Calculated properties

Compound; Symmetry; Method; Result
C14H14CdN2O5; P-1; r2SCAN+rVV10; average electron effective mass 6.90 mₑ
Cs3Np2Br9; R-3c; r2SCAN+U; mean energy of the filled bromine 4p states measured from the valence band edge -2.30 eV
CoCa3N3; Cmcm; r2SCAN; "pressure coefficient of the band gap dE_g/dP -3.0 meV/GPa; calculated band gap volume deformation potential 0.27 eV; calculated V(∂Eg^dir/∂V) 0.27 eV; fractional change in magnetic moment per fractional change in volume 0.31; modulus of hydrostatic compression 92.4 GPa"
InBiSe2; R-3m; r2SCAN+rVV10; ρλ product along the least favorable axis 450 ×10⁻¹⁶ Ω m²